{"compound": "CaZnAgGa", "space_group": "F-43m, No. 216", "system": "on the lattice of CaMgAgGa", "method": "MS2", "mean density of states in a window of roughly ±0.2 eV centred on E_F [states/eV per atom]": 0.432, "mean Fermi velocity ⟨v_F⟩ [10⁵ m/s]": 7.921}
{"compound": "YScGa", "space_group": "P4/nmm, No. 129", "method": "DFT-r2SCAN", "mean density of states in a window of roughly ±0.2 eV centred on E_F [states/eV per atom]": 1.168, "free-carrier plasma energy averaged over all directions [eV]": 2.298, "unscreened plasma energy in the basal plane [eV]": 2.561, "intraband plasma energy for polarisation parallel to the c axis [eV]": 1.651, "bulk resistivity × MFP, directional mean [10⁻¹⁶ Ω m²]": 22.70, "ρλ perpendicular to the c-axis [10⁻¹⁶ Ω m²]": 18.36}
{"compound": "ZrHgTe2", "space_group": "R-3m, No. 166", "method": "WC", "mean density of states in a window of roughly ±0.2 eV centred on E_F [states/eV per atom]": 0.241, "mean Fermi velocity ⟨v_F⟩ [10⁵ m/s]": 4.210}
{"compound": "AlPN2", "space_group": "P-4m2", "method": "DFT-PBEsol", "mean density of states in a window of roughly ±0.2 eV centred on E_F [states/eV per atom]": 0.244, "mean Fermi velocity ⟨v_F⟩ [10⁵ m/s]": 8.054}